Q: What does r²SCAN molecular dynamics give for the recoil ejection of In from the surface of bare bixbyite In2O3(111) (recoil of an In lying 0.87 Å below the topmost atom (5 In-O bonds to the surface) at 25° to the outward normal, random open azimuth, 1.78 nm² supercell at 0 K) (remark: not checked against measurements)?
A: The outward kinetic energy left to the In once it has escaped (estimated after a recoil of 18.75 eV) is 1.99 eV.